Simulation summary

* Pt2Si in I4/mmm, stoichiometric crystal: PBEsol + transition-state theory with r²SCAN vibrations (remark: the same calculation in r2SCAN missed its lab check on diffusion in compounds; a lower path may exist) Arrhenius activation energy of the basal-plane mass-transport diffusion coefficient of Pt (not the tracer coefficient) at 300 °C 2.59 eV, log10[D_Pt (cm² s⁻¹)] for net mass transport, not tracer diffusion, at 100 °C, ⊥ c -37.0, log10[D_Pt (cm² s⁻¹)] for net mass transport, not tracer diffusion, at 300 °C, ⊥ c -24.8, log10[D_Pt (cm² s⁻¹)] for net mass transport, not tracer diffusion, at 400 °C, ⊥ c -21.4